First-principles data

Calculations on the reaction Se-Se + CH3OH → Se-OCH3 + H-Se of one molecule with one Se-Se bond in glassy GeSe2 (at one 2.35 Å bond picked as typical, with the attacked Se bonded to 1 Se and 1 Ge, and the leaving Se to 1 Se and 1 Ge at an angle of 100° to the bond, in the product) with r²SCAN+rVV10 (remark: a learned potential made the glass) yield an interatomic distance between the attacked and leaving selenium atoms of 3.99 Å, a separation between the Se under attack and the incoming molecule's O of 1.83 Å, an O(molecule)–H(transferred) distance of 4.41 Å and an internuclear distance r from the migrating H to the leaving-group Se of 1.48 Å.